[mBJ] Be4TeS3 (Pm) (remark: doubtful): CBM effective mass = 0.51 m_e
[DFT-LDA] orthorhombic Na2HgBrCl3 (Amm2, #38): CBM effective mass = 0.36 m_e
[HSE06 hybrid DFT] hexagonal RbY2CsS4 (P-6m2, #187): CBM effective mass = 0.52 m_e
[mBJ] Al4NPSbAs (I-4) (remark: doubtful): CBM effective mass = 0.32 m_e
[HSE06 hybrid DFT] rhombohedral CuAlSi2O6 (R32, #155): CBM effective mass = 0.36 m_e
[r2SCAN meta-GGA] orthorhombic CsCaBr2Cl (Cmmm, #65): CBM effective mass = 0.68 m_e
[optB88-vdW] rhombohedral LiZnSH (R-3m, #166): CBM effective mass = 0.61 m_e
[DFT (PBEsol)] cubic BaSrOsH6 (F-43m, #216): CBM effective mass = 0.91 m_e
[rVV10] monoclinic Sn2Ge2Se2STe (Pm, #6): CBM effective mass = 0.34 m_e
[TASK] tetragonal Cs2HfBrI5 (I4mm, #107) (remark: doubtful): CBM effective mass = 1.45 m_e
[DFT-LDA] Ca3Zn3S5Se (P3m1): CBM effective mass = 0.19 m_e
[r2SCAN+D3(BJ)] orthorhombic CuNCO (Cmcm, #63): CBM effective mass = 0.58 m_e